Calculated properties

Formula	Case	Theory	Remark	Result
InGaZnO₄ (amorphous)	In atom (neighbours O at 2.10, 2.12, 2.15, 2.23 and 2.36 Å; nearest metal Ga at 3.05 Å; 2.17 Å from the defect) with the most spin in its sphere at an O vacancy (charge +1; the missing O was bonded to 3 In and 1 Ga; nearest metals In at 2.1 Å, In at 2.2 Å, In at 2.3 Å, Ga at 2.3 Å and Ga at 3.3 Å)	r²SCAN	a learned potential made the glass; it may ionize in a larger cell; this form is never the stable one in HSE06	net s spin on the atom (in its PAW sphere) 0.060 electrons; net p spin on the atom (in its PAW sphere) 0.039 electrons; net d spin on the atom (in its PAW sphere) 0.007 electrons
a-GaZnO (Ga:Zn = 5:1)	O atom (neighbours Ga at 1.84 Å (which has 4 O), Ga at 1.87 Å (2 O), Ga at 1.89 Å (4 O); 2.82 Å from the defect) at an O vacancy holding one H (charge 0; as H on metal; the missing O was bonded to 3 Ga; nearest metals Ga at 1.6 Å, Ga at 1.8 Å, Ga at 2.3 Å, Ga at 3.4 Å and Ga at 3.5 Å)	LAK on r2SCAN geometries	a learned potential made the glass; this form is never the stable one in HSE06	net s spin on the atom (in its PAW sphere) 0.005 electrons; net p spin on the atom (in its PAW sphere) 0.033 electrons
amorphous In-Ga-Zn oxide (In:Ga:Zn = 1:3:2)	Ga atom (neighbours O at 1.82, 1.83, 1.87 and 1.88 Å; nearest metal Ga at 2.91 Å; 4.63 Å from the defect) at an O vacancy (charge +1; the missing O was bonded to 3 Ga; nearest metals Ga at 1.9 Å, Ga at 1.9 Å, Ga at 2.1 Å, Ga at 3.5 Å and Ga at 3.6 Å)	HSE06 on r2SCAN geometries	a learned potential made the glass; this form is never the stable one in HSE06	net s spin on the atom (in its PAW sphere) 0.003 electrons; net p spin on the atom (in its PAW sphere) 0.002 electrons; net d spin on the atom (in its PAW sphere) 0.001 electrons
amorphous 5:1:6 indium-gallium-zinc oxide	O atom (neighbours In at 2.07 Å (which has 3 O), Zn at 2.08 Å (4 O), Zn at 2.12 Å (4 O), In at 2.22 Å (6 O); 3.11 Å from the defect) at an O vacancy (charge +1; the missing O was bonded to 1 In and 3 Zn; nearest metals In at 1.6 Å, Zn at 2.0 Å, Zn at 2.2 Å, Zn at 2.6 Å and Zn at 3.0 Å)	HSE06 on r2SCAN geometries	a learned potential made the glass; this form is never the stable one in HSE06	net s spin on the atom (in its PAW sphere) 0.006 electrons; net p spin on the atom (in its PAW sphere) 0.085 electrons
amorphous In-Ga-Zn oxide (In:Ga:Zn = 4:1:1)	In atom (neighbours O at 2.08, 2.19, 2.20, 2.21 and 2.25 Å; nearest metal Zn at 3.01 Å; 5.06 Å from the defect) at an O vacancy (charge +1; the missing O was bonded to 2 In and 1 Ga; nearest metals In at 1.9 Å, In at 2.0 Å, Ga at 2.8 Å, In at 3.2 Å and In at 4.0 Å)	r²SCAN	a learned potential made the glass; it may ionize in a larger cell; this form is never the stable one in HSE06	net s spin on the atom (in its PAW sphere) 0.003 electrons; net p spin on the atom (in its PAW sphere) 0.001 electrons; net d spin on the atom (in its PAW sphere) 0.000 electrons
amorphous Ga-Zn oxide (Ga:Zn = 1:1)	Ga atom (neighbours O at 1.83, 1.84 and 1.96 Å; nearest metal Zn at 3.02 Å; 1.87 Å from the defect) with the most spin in its sphere at an O vacancy (charge +1; the missing O was bonded to 2 Ga and 1 Zn; nearest metals Ga at 1.9 Å, Zn at 1.9 Å, Ga at 2.5 Å, Zn at 3.0 Å and Ga at 3.4 Å)	LAK on r2SCAN geometries	a learned potential made the glass; this form is never the stable one in HSE06	net s spin on the atom (in its PAW sphere) 0.091 electrons; net p spin on the atom (in its PAW sphere) 0.096 electrons; net d spin on the atom (in its PAW sphere) 0.008 electrons
amorphous 1:3:6 indium-gallium-zinc oxide	In atom (neighbours O at 2.06, 2.10, 2.11, 2.27 and 2.27 Å; nearest metal Zn at 3.03 Å; 2.48 Å from the defect) at an O vacancy (charge +1; the missing O was bonded to 3 In and 1 Zn; nearest metals In at 2.3 Å, Zn at 2.5 Å, In at 2.5 Å, In at 2.6 Å and In at 3.0 Å)	HSE06 on r2SCAN geometries	a learned potential made the glass; it may ionize in a larger cell; this form is never the stable one in HSE06	net s spin on the atom (in its PAW sphere) 0.004 electrons; net p spin on the atom (in its PAW sphere) 0.000 electrons; net d spin on the atom (in its PAW sphere) 0.000 electrons
amorphous In-Ga-Zn oxide (In:Ga:Zn = 2:3:1)	O atom (neighbours Ga at 1.83 Å (which has 4 O), Ga at 1.84 Å (3 O), Zn at 1.96 Å (4 O); 2.39 Å from the defect) at an O vacancy (charge +1; the missing O was bonded to 2 In and 1 Ga; nearest metals Ga at 1.6 Å, In at 2.5 Å, In at 2.6 Å, Zn at 2.9 Å and Ga at 2.9 Å)	r²SCAN	a learned potential made the glass; this form is never the stable one in HSE06	net s spin on the atom (in its PAW sphere) 0.010 electrons; net p spin on the atom (in its PAW sphere) 0.042 electrons
a-InGaO (In:Ga = 1:1)	H atom (neighbours In at 1.85 Å (which has 4 O), In at 1.94 Å (4 O); nearest O at 2.70 and 2.71 Å) at an O vacancy holding one H (charge 0; as H on metal; the missing O was bonded to 3 In; nearest metals In at 1.9 Å, In at 2.1 Å, Ga at 3.2 Å, In at 3.3 Å and In at 3.5 Å)	HSE06 on r2SCAN geometries	a learned potential made the glass; it may ionize in a larger cell; this form is never the stable one in HSE06	net s spin on the atom (in its PAW sphere) 0.001 electrons
amorphous 3:1:1 indium-gallium-zinc oxide	In atom (neighbours O at 2.07, 2.07, 2.08, 2.24 and 2.37 Å; nearest metal Zn at 3.10 Å; 3.65 Å from the defect) at an O vacancy (charge +1; the missing O was bonded to 2 In and 1 Zn; nearest metals In at 1.5 Å, In at 2.5 Å, Zn at 2.7 Å, Ga at 3.2 Å and In at 3.5 Å)	r²SCAN	a learned potential made the glass; this form is never the stable one in HSE06	net s spin on the atom (in its PAW sphere) 0.003 electrons; net p spin on the atom (in its PAW sphere) 0.002 electrons; net d spin on the atom (in its PAW sphere) 0.000 electrons
a-InGaO (In:Ga = 1:2)	O atom (neighbours Ga at 1.94 Å (which has 5 O), In at 2.04 Å (3 O), In at 2.29 Å (7 O); 4.13 Å from the defect) at an O vacancy (charge +1; the missing O was bonded to 1 In and 2 Ga; nearest metals Ga at 1.5 Å, Ga at 2.1 Å, In at 2.2 Å, Ga at 3.4 Å and Ga at 3.4 Å)	HSE06 on r2SCAN geometries	a learned potential made the glass; this form is never the stable one in HSE06	net s spin on the atom (in its PAW sphere) 0.002 electrons; net p spin on the atom (in its PAW sphere) 0.052 electrons
a-InZnO (In:Zn = 1:5)	In atom (neighbours O at 2.08, 2.09, 2.09 and 2.11 Å; nearest metal Zn at 2.99 Å; 2.49 Å from the defect) at an O vacancy (charge +1; the missing O was bonded to 1 In and 4 Zn; nearest metals Zn at 2.0 Å, Zn at 2.0 Å, Zn at 2.0 Å, In at 2.5 Å and Zn at 2.7 Å)	r²SCAN	a learned potential made the glass; it may ionize in a larger cell; this form is never the stable one in HSE06	net s spin on the atom (in its PAW sphere) 0.004 electrons; net p spin on the atom (in its PAW sphere) 0.002 electrons; net d spin on the atom (in its PAW sphere) 0.003 electrons
a-InGaO (In:Ga = 1:5)	Ga atom (neighbours O at 1.86, 1.92 and 1.94 Å; nearest metal Ga at 3.09 Å; 1.55 Å from the defect) with the most spin in its sphere at an O vacancy (charge +1; the missing O was bonded to 1 In and 2 Ga; nearest metals Ga at 1.5 Å, Ga at 2.5 Å, In at 2.6 Å, In at 3.4 Å and Ga at 3.6 Å)	LAK on r2SCAN geometries	a learned potential made the glass; this form is never the stable one in HSE06	net s spin on the atom (in its PAW sphere) 0.169 electrons; net p spin on the atom (in its PAW sphere) 0.108 electrons; net d spin on the atom (in its PAW sphere) 0.003 electrons
amorphous Ga2O3	Ga atom (neighbours O at 1.81, 1.90, 1.92 and 2.03 Å; nearest metal Ga at 2.84 Å; 2.18 Å from the defect) at an O vacancy holding one H (charge 0; as H on metal; the missing O was bonded to 2 Ga; nearest metals Ga at 1.2 Å, Ga at 2.2 Å, Ga at 3.2 Å, Ga at 3.5 Å and Ga at 3.5 Å)	r²SCAN	a learned potential made the glass; this form is never the stable one in HSE06	net s spin on the atom (in its PAW sphere) 0.011 electrons; net p spin on the atom (in its PAW sphere) 0.016 electrons; net d spin on the atom (in its PAW sphere) 0.008 electrons
amorphous In-Ga-Zn oxide (In:Ga:Zn = 2:1:3)	In atom (neighbours O at 2.08, 2.12, 2.15, 2.22 and 2.23 Å; nearest metal Ga at 3.13 Å; 4.61 Å from the defect) at an O vacancy (charge +1; the missing O was bonded to 1 Ga and 2 Zn; nearest metals Ga at 1.7 Å, Zn at 2.0 Å, Zn at 2.1 Å, Zn at 3.0 Å and Ga at 3.5 Å)	LAK on r2SCAN geometries	a learned potential made the glass; this form is never the stable one in HSE06	net s spin on the atom (in its PAW sphere) 0.002 electrons; net p spin on the atom (in its PAW sphere) 0.001 electrons; net d spin on the atom (in its PAW sphere) 0.001 electrons
amorphous Ga-Zn oxide (Ga:Zn = 1:5)	H atom (neighbours Zn at 1.71 Å (which has 3 O), Zn at 1.72 Å (3 O); nearest O at 2.60 and 2.62 Å) at an O vacancy holding one H (charge 0; as H on metal; the missing O was bonded to 1 Ga and 3 Zn; nearest metals Ga at 1.7 Å, Zn at 2.0 Å, Zn at 2.0 Å, Zn at 2.2 Å and Zn at 3.1 Å)	LAK on r2SCAN geometries	a learned potential made the glass; this form is never the stable one in HSE06	net s spin on the atom (in its PAW sphere) 0.020 electrons
amorphous In-Ga-Zn oxide (In:Ga:Zn = 2:1:1)	O atom (neighbours In at 2.04 Å (which has 4 O), In at 2.15 Å (6 O), In at 2.20 Å (5 O), In at 2.24 Å (6 O); 2.71 Å from the defect) at an O vacancy (charge +1; the missing O was bonded to 3 In and 1 Ga; nearest metals In at 1.9 Å, Ga at 2.2 Å, In at 2.7 Å, In at 3.4 Å and In at 3.6 Å)	r²SCAN	a learned potential made the glass; this form is never the stable one in HSE06	net s spin on the atom (in its PAW sphere) 0.007 electrons; net p spin on the atom (in its PAW sphere) 0.048 electrons
amorphous In-Ga-Zn oxide (In:Ga:Zn = 4:2:3)	In atom (neighbours O at 2.05, 2.09, 2.12, 2.21 and 2.36 Å; nearest metal Ga at 3.34 Å; 2.26 Å from the defect) at an O vacancy (charge +1; the missing O was bonded to 3 In; nearest metals In at 1.9 Å, In at 2.2 Å, In at 2.3 Å, Ga at 3.0 Å and Zn at 3.1 Å)	HSE06 on r2SCAN geometries	a learned potential made the glass; it may ionize in a larger cell; this form is never the stable one in HSE06	net s spin on the atom (in its PAW sphere) 0.012 electrons; net p spin on the atom (in its PAW sphere) 0.011 electrons; net d spin on the atom (in its PAW sphere) 0.005 electrons
a-GaZnO (Ga:Zn = 2:1)	Ga atom (neighbours O at 1.85, 1.93, 1.93, 1.98 and 2.10 Å; nearest metal Ga at 2.83 Å; 5.07 Å from the defect) at an O vacancy holding one H (charge 0; as H on metal; the missing O was bonded to 2 Ga and 1 Zn; nearest metals Ga at 1.8 Å, Ga at 2.1 Å, Zn at 2.4 Å, Ga at 3.6 Å and Ga at 3.6 Å)	LAK on r2SCAN geometries	a learned potential made the glass; it may ionize in a larger cell; this form is never the stable one in HSE06	net s spin on the atom (in its PAW sphere) 0.006 electrons; net p spin on the atom (in its PAW sphere) 0.002 electrons; net d spin on the atom (in its PAW sphere) 0.001 electrons